With r²SCAN+rVV10, we obtain for HfTe2 [P63mc] (remark: doubtful) an average DOS within approximately ±0.4 eV of the Fermi level of 0.185 states/eV per atom. Calculations on Mg14YSn [P-6m2] with rMS-RPBEl yield an average DOS within approximately ±0.4 eV of the Fermi level of 0.502 states/eV per atom. Calculations on neutral silicon on the platinum site (Si(Pt)) (site 2 of 3) in orthorhombic Ca2ScPt4Si3 [C222, orthorhombic] (supercell of 30 atoms) with r²SCAN-L yield an average DOS within approximately ±0.4 eV of the Fermi level of 0.515 states/eV per atom. With BEEF-vdW, we obtain for a neutral N vacancy (next to 5 Ti and 1 Zr) in ZrTi3N2 [Amm2] (24-atom cell) an average DOS within approximately ±0.4 eV of the Fermi level of 0.667 states/eV per atom. With DFT-PBEsol, we obtain for a neutral Hf vacancy (14-fold site) in Hf2Zr2O [P4/mmm] (40-atom cell) an average DOS within approximately ±0.4 eV of the Fermi level of 0.822 states/eV per atom. Calculations on trigonal Mo3SnS4Se4 [P3m1, trigonal] with SG4 yield an average DOS within approximately ±0.4 eV of the Fermi level of 0.158 states/eV per atom. Calculations on substitutional tantalum on the zirconium site (Ta(Zr)) (next to 3 C and 3 N) in trigonal Zr2TiCN2 [P3m1, trigonal] (1 out of 8) with TM yield an average DOS within approximately ±0.4 eV of the Fermi level of 0.337 states/eV per atom. Calculations on a neutral copper monovacancy (V(Cu)) (next to 2 Cu and 6 Sn) in monoclinic AuCu6Sn5 [Pm, monoclinic] (supercell of 24 atoms) with r²SCAN+rVV10+SOC yield an average DOS within approximately ±0.4 eV of the Fermi level of 0.365 states/eV per atom. With DFT-PBEsol, we obtain for tetragonal Sc4Pd3Zn [P4/mmm, tetragonal] an average DOS within approximately ±0.4 eV of the Fermi level of 0.736 states/eV per atom. With DFT-HSE06, we obtain for substitutional oxygen on the nitrogen site (O(N)) in hexagonal Ti3ZnN [P63/mmc, hexagonal] (1 out of 6) an average DOS within approximately ±0.4 eV of the Fermi level of 0.249 states/eV per atom. Calculations on C substituting for N (site 4 of 4) in Ti5VN3 [Cmmm] (1 in 12) with r²SCAN+D3(BJ) yield an average DOS within approximately ±0.4 eV of the Fermi level of 0.501 states/eV per atom. With r²SCAN+rVV10, we obtain for Ca2Au3Sn2 [C2/m] an average DOS within approximately ±0.4 eV of the Fermi level of 0.299 states/eV per atom. Calculations on substitutional cadmium on the silver site (Cd(Ag)) in tetragonal NbPd9Ag2 [P4/mmm, tetragonal] (1 out of 4) with DFT (LDA) yield an average DOS within approximately ±0.4 eV of the Fermi level of 0.855 states/eV per atom. Calculations on Y5Ir2Sb [Fmmm] with DFT-HSE06 yield an average DOS within approximately ±0.4 eV of the Fermi level of 0.662 states/eV per atom. With DFT-r2SCAN, we obtain for neutral tin on the cadmium site (Sn(Cd)) (site 2 of 2) in tetragonal Cd3SnS4 [P4/mmm, tetragonal] (supercell of 32 atoms) an average DOS within approximately ±0.4 eV of the Fermi level of 0.123 states/eV per atom. With r²SCAN+SOC, we obtain for tetragonal Zr4CuP [P4/mcc, tetragonal] an average DOS within approximately ±0.4 eV of the Fermi level of 0.844 states/eV per atom. Calculations on substitutional phosphorus on the carbon site (P(C)) (next to 6 W) in hexagonal Hf2W2C3Si [P63/mmc, hexagonal] (5.56% P-doped) with DFT-r2SCAN yield an average DOS within approximately ±0.4 eV of the Fermi level of 0.353 states/eV per atom. With DFT-HSE06, we obtain for neutral gallium on the scandium site (Ga(Sc)) in cubic Sc3GaO [Pm-3m, cubic] (supercell of 40 atoms) an average DOS within approximately ±0.4 eV of the Fermi level of 0.499 states/eV per atom. With HSE06+D3(BJ), we obtain for monoclinic Ta4MoS3Se7 [Cm, monoclinic] an average DOS within approximately ±0.4 eV of the Fermi level of 0.439 states/eV per atom. With DFT (LDA), we obtain for substitutional arsenic on the silicon site (As(Si)) in tetragonal V5MnSi2 [P-4m2, tetragonal] (1 out of 8) (remark: doubtful: the average over energy may be far from the value at the Fermi level itself, and can even change the other way) an average DOS within approximately ±0.4 eV of the Fermi level of 0.784 states/eV per atom. With HISS, we obtain for a neutral nitrogen monovacancy (V(N)) in monoclinic W2MoN3 [C2, monoclinic] (supercell of 36 atoms) an average DOS within approximately ±0.4 eV of the Fermi level of 0.385 states/eV per atom. With DFT-HSE06, we obtain for W substituting for Ti (site 3 of 3) in MgTi5N6 [C2/m] (1 in 15) an average DOS within approximately ±0.4 eV of the Fermi level of 0.226 states/eV per atom. Calculations on a neutral silicon monovacancy (V(Si)) (site 4 of 4) in orthorhombic Si2CGe [Pmc21, orthorhombic] (supercell of 32 atoms) with DFT-r2SCAN yield an average DOS within approximately ±0.4 eV of the Fermi level of 0.191 states/eV per atom. With WC, we obtain for MgRhZn [I4mm] an average DOS within approximately ±0.4 eV of the Fermi level of 0.295 states/eV per atom.